When a Ga atom (with a share of the trapped electrons; neighbours O at 1.90, 1.90 and 1.91 Å; nearest metal Zn at 2.49 Å; 1.42 Å from the defect) at an O vacancy (charge 0; the missing O was bonded to 2 Ga and 2 Zn; nearest metals Ga at 1.4 Å, Zn at 1.6 Å, Zn at 2.3 Å, Ga at 2.4 Å and Zn at 3.5 Å) in amorphous InGaZnO4 is calculated with LAK ΔSCF on r2SCAN geometries (remark: not checked against measurements; a learned potential made the glass), the Ga 2p binding energy relative to the average for gallium in the defect-free film is -0.40 eV.